Computed values

formula  symmetry  theory  remark  ΔH_mix relative to CsTaOCl4 (C2) and CsTaOBr4 (C2) [meV per atom]
CsTaOBr2Cl2  C2  B3PW91  doubtful: it includes the strain energy of another functional's geometry  -1.796